Computed values

Crystal  Space group  System  Method  Remark  Result
K4HgP2  No. 166  -  DFT-PBEsol  -  lowest zone-center optical phonon frequency (negative if imaginary) 51.79 cm⁻¹
MoSSe  -  sheet  DFT-PBEsol  -  lowest zone-center optical phonon frequency (negative if imaginary) 130.3 cm⁻¹
sodium hexachloroniobate  -  2D form, -1.5% biaxial strain in its plane  DFT-PBEsol  -  lowest zone-center optical phonon frequency (negative if imaginary) 18.53 cm⁻¹
TiRuIrAl  P4mm  -  DFT-r2SCAN  -  lowest zone-center optical phonon frequency (negative if imaginary) 145.7 cm⁻¹
Hg4SeTe3  P-43m  -3.6% uniaxial strain along [111]  Stillinger-Weber (force field)  -  lowest zone-center optical phonon frequency (negative if imaginary) 51.95 cm⁻¹
Au4C3  No. 166  -  PET-MAD-S 1.6 (machine-learned potential)  -  lowest zone-center optical phonon frequency (negative if imaginary) -219.3 cm⁻¹
Sb2Se2Te  -  sheet, +1.5% biaxial strain in its plane  DFT (LDA)  -  lowest zone-center optical phonon frequency (negative if imaginary) 50.21 cm⁻¹
Ga4NP2Sb  P-4m2  -  PET-OMAD-S (machine-learned potential)  -  lowest zone-center optical phonon frequency (negative if imaginary) 55.65 cm⁻¹
RbYOTe  No. 25  -0.75% biaxial strain in the (001) plane  DFT-PBEsol  -  lowest zone-center optical phonon frequency (negative if imaginary) 46.56 cm⁻¹
BiGaSe2Te  No. 160  -  PET-MAD-S 1.6+D3(BJ) (machine-learned potential)  -  lowest zone-center optical phonon frequency (negative if imaginary) -37.36 cm⁻¹
WSeTe  -  2D form  DFT-PBEsol  -  lowest zone-center optical phonon frequency (negative if imaginary) 81.31 cm⁻¹
silver aluminate  No. 194  -  DFT-PBEsol  -  lowest zone-center optical phonon frequency (negative if imaginary) 48.59 cm⁻¹; average high-frequency dielectric constant 5.950; direction-averaged n(0) 2.439; birefringence n∥ − n⊥ relative to the optic axis -0.174
CdZn3O4  Amm2  +3% biaxial strain in the (001) plane  SevenNet-l3i5+D3(BJ) (machine-learned potential)  -  lowest zone-center optical phonon frequency (negative if imaginary) 57.50 cm⁻¹
ordered In0.75Ga0.25Se  No. 156  -  PET-OMAD-S+D3(BJ) (machine-learned potential)  -  lowest zone-center optical phonon frequency (negative if imaginary) 14.27 cm⁻¹
SnSiC2  P3m1  -  DFT (LDA)  -  lowest zone-center optical phonon frequency (negative if imaginary) 93.71 cm⁻¹
2H-silver  -  -  PBE+D3(BJ)  -  lowest zone-center optical phonon frequency (negative if imaginary) 75.12 cm⁻¹
Ti2ZnSn  No. 47  at 3 GPa  PET-OMat-S (machine-learned potential)  -  lowest zone-center optical phonon frequency (negative if imaginary) 111.7 cm⁻¹
MgNiO2  No. 166  -  DFT-PBE  -  lowest zone-center optical phonon frequency (negative if imaginary) 220.7 cm⁻¹
InGa2N3  No. 156  -  DFT-PBE  -  lowest zone-center optical phonon frequency (negative if imaginary) 85.37 cm⁻¹
AuBiF4  No. 65  -  RPBE  doubtful: it relaxed to a cell whose proportions differ from the given one's by over 8%  lowest zone-center optical phonon frequency (negative if imaginary) -113.0 cm⁻¹
WC-type tantalum nitride  -  -  AM05  -  lowest zone-center optical phonon frequency (negative if imaginary) 535.4 cm⁻¹
In2GaP3  No. 119  -3% biaxial strain in the (001) plane, other dimensions held  DFT-r2SCAN  -  lowest zone-center optical phonon frequency (negative if imaginary) 61.69 cm⁻¹
MgZnO2  P3m1  at 8 GPa  DFT-PBEsol  -  lowest zone-center optical phonon frequency (negative if imaginary) 129.3 cm⁻¹; average high-frequency dielectric constant 3.727
carbon  -  2D form, +1.6% biaxial strain in its plane  DFT-PBE  -  lowest zone-center optical phonon frequency (negative if imaginary) 870.2 cm⁻¹